{"compound": "hydroxylated α-cristobalite SiO₂(101) (single silanols, 4.9 OH/nm²)", "system": "V atom (in C6H18N3V; bonded to 3 N, and to O of the surface) of the adsorbed product of the step O-H* + V(NMe2)4 → O-V(NMe2)3* + HNMe2, surface concentration Γ = 0.61 nm⁻²", "method": "HSE06 ΔSCF on r²SCAN+rVV10 geometries", "remark": "not checked against measurements; the product may have lower forms; about the mean of a spin-split line; less sure for a transition metal in a compound", "ΔBE(V 2p3/2) vs. V bonded to O and 3 Cl in VOCl₃(g) [eV]": -4.65}
{"compound": "Si(100)-(2×1), with one H on each dimer atom", "system": "V atom (in Cl2OV; bonded to O and 2 Cl, and to Si of the surface) of the adsorbed product of the step Si-H* + VOCl3 → Si-VOCl2* + HCl, coverage 0.85 per nm²", "method": "HSE06 ΔSCF on r²SCAN+rVV10 geometries", "remark": "not checked against measurements; the product may have lower forms; less sure, as electrons probably drifted into a level that the hole pulls down; less sure for a transition metal in a compound", "ΔBE(V 2p3/2) vs. V bonded to O and 3 Cl in VOCl₃(g) [eV]": -4.70}